Formula; System; Theory; Remark; log10 of the rate constant for desorption in s⁻¹ at 200 °C; log10 of the rate constant for desorption in s⁻¹ at 300 °C; log10 of the rate constant for desorption in s⁻¹ at 400 °C
C2H6 adsorbed on Al/Cu-terminated θ-CuAl2 (101) slab; -; detailed balance with unit sticking on rev-vdW-DF2; this method missed its lab check on binding energies; 11.9; 12.1; 12.2
Al(CH3)ClF adsorbed on the ZrAl3(110) surface, D0₂₃ structure, Al-terminated; -; detailed balance with unit sticking on RPBE//rev-vdW-DF2; the same calculation in rev-vdW-DF2 missed its lab check on binding energies; 4.7; 6.8; 8.4
surface-bound AlF3 on aluminum-terminated Ni2Al3(10-11); -; detailed balance with unit sticking on RPBE//rev-vdW-DF2; the same calculation in rev-vdW-DF2 missed its lab check on binding energies; -4.4; -0.8; 1.7
Al(Me-amd)(CH3)2 adsorbed on Al/Ru-terminated RuAl(110); Me-amd: N,N'-dimethylacetamidinate; detailed balance with unit sticking on optB88-vdW//rev-vdW-DF2; "the same calculation in rev-vdW-DF2 missed its lab check on binding energies; some starts fell apart, so it may be short-lived"; -0.1; 3.6; 6.1